Computed values

α-cristobalite SiO2(101) with 4.9 single silanols per nm², C atom (in CH4GaO; bonded to 3 H and Ga) of the adsorbed product of the step O-GaMe2* + H2O → O-GaMe(OH)* + CH4 (earlier: GaMe3 binds at O-H and loses Me as CH4), coverage 0.61 per nm² / r2SCAN on r2SCAN+rVV10 geometries (remark: the product may have lower forms) / Bader charge of C (ground state): -0.42 e / Bader charge of C (with the core hole, counting its charge): -1.22 e / adsorbate's gain of Bader electrons with the core hole (which overstates the charge transfer): 0.14